formula; symmetry; theory; volume [Å³/atom]
PdAgO2; Pmmm, No. 47; rMS-RPBEl; 14
Pd3Mg2Sb; P-3m1, No. 164; r2SCAN+SOC; 17
CaLa2Zn; P4/mmm; GGA-PBEsol; 31
ZnInHf; P4/nmm, No. 129; r²SCAN; 21